Simulation summary

compound	symmetry	functional	remark	result
Nb3AlC2N2	P3m1	DFT-HSE06	doubtful: it includes the strain energy of another functional's geometry	formation energy -0.48 eV atom⁻¹
ZrTeS4	P2/m	DFT (LDA)	-	calculated band gap 0.96 eV